Computed values

## rhombohedral ordered Ba0.5Ca0.5TiO3 (R3)
r2SCAN results
ρ: 5.03 g/cm3
formation energy with respect to competing phases: 34 meV per atom
cohesive energy per atom: 6.45 eV/atom

## CsSnSb (Pnma)
r2SCAN+rVV10 results
position of the strongest Raman peak: 208 cm^-1
Raman scattering efficiency of the strongest peak above 50 cm⁻¹: 11366.5 10⁻⁹ per cm and steradian
total Raman efficiency S_tot for shifts above 50 cm⁻¹ without LO lines: 25946.4 10⁻⁹ per cm and steradian
area fraction of the strongest peak in the Raman spectrum: 44 %
maximum zone-center phonon frequency without the nonanalytic correction: 211 cm^-1